Computed values

crystal	symmetry	case	functional	result	measured
bismuth tellurium chloride	-	2D slab, uniaxial strain εxx = +1.6%, x ∥ shortest lattice vector	PBE+D3	lowest zone-center optical phonon frequency (negative if imaginary) 93.85 cm-1	-
W2RuPt	Pmm2	-	SevenNet-l3i5 (machine-learned potential)	lowest zone-center optical phonon frequency (negative if imaginary) 35.12 cm-1	-
Ga4PAs3	Amm2	-	GFN1-xTB (tight binding)	lowest zone-center optical phonon frequency (negative if imaginary) 50.25 cm-1	-
GeSiO4	Cmmm	lattice parameters set to SnSiO4 values	PBEsol	lowest zone-center optical phonon frequency (negative if imaginary) 167.0 cm-1	-
Li2AuGe	F-43m	-	PET-MAD-S 1.6 (machine-learned potential)	lowest zone-center optical phonon frequency (negative if imaginary) 125.3 cm-1	-
AlCu	P-6m2	+2.4% biaxial strain in the (0001) plane	LDA	lowest zone-center optical phonon frequency (negative if imaginary) 186.7 cm-1	-
Ta3Si4C5Ge2	Cm	-	MACE-MPA-0 (machine-learned potential)	lowest zone-center optical phonon frequency (negative if imaginary) 50.26 cm-1	-
W2MoSi6	C222	+1.5% (001) biaxial strain	MACE-MPA-0 (machine-learned potential)	lowest zone-center optical phonon frequency (negative if imaginary) 115.3 cm-1	-
PbGe3	Cmcm	lattice parameters set to SnGe3 values	PET-OMat-S (machine-learned potential)	lowest zone-center optical phonon frequency (negative if imaginary) 22.94 cm-1	-
Al3As2Sb	P3m1	-1.5% uniaxial strain parallel to [0001]	PBEsol	lowest zone-center optical phonon frequency (negative if imaginary) 48.76 cm-1	-
chalcopyrite silver aluminum ditelluride	-	+3% [100] uniaxial strain, lateral dimensions fixed	LDA	lowest zone-center optical phonon frequency (negative if imaginary) 37.38 cm-1	-
Si3GeSn2	I-4m2	at 3 GPa	PBEsol	lowest zone-center optical phonon frequency (negative if imaginary) 57.61 cm-1	-
ZnCdGaAl3O8	R3m	-	PBEsol	lowest zone-center optical phonon frequency (negative if imaginary) 148.3 cm-1	-
GaZr	P-6m2	-	PET-MAD-S 1.6 (machine-learned potential)	lowest zone-center optical phonon frequency (negative if imaginary) 120.5 cm-1	-
BaSnHf2O6	P4/mmm	-	PBEsol	lowest zone-center optical phonon frequency (negative if imaginary) -148.6 cm-1	-
β-NaFeO2-type lithium selenoindate	-	-	PBEsol	lowest zone-center optical phonon frequency (negative if imaginary) 40.32 cm-1; mean clamped-ion dielectric constant 5.964; directionally averaged long-wavelength refractive index 2.442	refractive index = 2.5178 (single crystal, at 550 nm, middle principal value, as-grown crystal, n_Y)
YSbO4	I41/amd	-	PBEsol	lowest zone-center optical phonon frequency (negative if imaginary) 47.22 cm-1	-
platinum ditelluride	-	2D slab	r2SCAN	lowest zone-center optical phonon frequency (negative if imaginary) 130.3 cm-1	-
Pb2Si3	Cm	-	PET-MAD-S 1.6 (machine-learned potential)	lowest zone-center optical phonon frequency (negative if imaginary) 42.42 cm-1	-
Si3C	P-4m2	-	r2SCAN	lowest zone-center optical phonon frequency (negative if imaginary) 205.1 cm-1	-
Zr3Si3N8	P-6	-	PET-OMat-S (machine-learned potential)	lowest zone-center optical phonon frequency (negative if imaginary) -113.0 cm-1	-
CuPt-ordered InGaSb2	R3m	+2.4% (0001) biaxial strain	PBE+D3	lowest zone-center optical phonon frequency (negative if imaginary) 38.34 cm-1	-
Mg2SSe	R3m	-	PBEsol	lowest zone-center optical phonon frequency (negative if imaginary) 65.27 cm-1	-
Ti2VCu3	P3m1	-	PET-OMat-S (machine-learned potential)	lowest zone-center optical phonon frequency (negative if imaginary) -42.60 cm-1	-
Ga2AlAs2Sb	Imm2	-2.25% [100] uniaxial strain, lateral dimensions fixed	PBEsol	lowest zone-center optical phonon frequency (negative if imaginary) 56.78 cm-1	-
Sr6N2BiAs	Fm-3m	-	PET-OMAD-S (machine-learned potential)	lowest zone-center optical phonon frequency (negative if imaginary) -33.85 cm-1	-
TaNbRu5Rh	Pmm2	-	PET-OMat-S (machine-learned potential)	lowest zone-center optical phonon frequency (negative if imaginary) 104.2 cm-1	-
zinc-blende aluminium nitride	-	-1% (111) biaxial strain	PBE+D3(BJ)-ATM	lowest zone-center optical phonon frequency (negative if imaginary) 663.2 cm-1	-
SiGe	P-3m1	+1.6% (11-20) biaxial strain	PET-OMat-S (machine-learned potential)	lowest zone-center optical phonon frequency (negative if imaginary) 85.51 cm-1	-
BiPSeTe2	R3m	-	PBE+D3(BJ)	lowest zone-center optical phonon frequency (negative if imaginary) 48.19 cm-1	-
InAl2	Immm	-	PET-MAD-S 1.6 (machine-learned potential)	lowest zone-center optical phonon frequency (negative if imaginary) 93.70 cm-1	-
L10 NiFe	P4/mmm	+3% uniaxial strain parallel to [001]	MACE-MPA-0 (machine-learned potential)	lowest zone-center optical phonon frequency (negative if imaginary) 157.5 cm-1	-